At the r2SCAN meta-GGA level, tetragonal Y4AsSe3 (I4/mmm) shows a mean density of states in a window of roughly ±0.4 eV centred on E_F of 0.408 states/eV per atom.
At the DFT-LDA level, phosphorus at the sulfur position (P_S) (next to 5 Pb and 1 Sn) in monoclinic SnPb4S5 (C2/m) (1 in every 15 substituted) (remark: doubtful: it includes the strain energy of another functional's geometry) shows a substitution energy E_sub of 1.09 eV.